Simulation summary

skutterudite CoAs3 [No. 204], H at an interstitial site (H_i); r²SCAN, against HSE06's band edges; formation energy of interstitial H⁺ at the valence-band top: 1.74 eV